DFT results

| Compound | Space group | Method | Remark | Formation energy referenced to the C2/m phases of ScAg₃As₂O₈ and ScAg₃P₂O₈ [meV per atom] |
|---|---|---|---|---|
| Ag₃ScAsPO₈ | Cm, monoclinic | rMS-RPBEl | doubtful: the cell and its end members may not have kept one structure | 3.145 |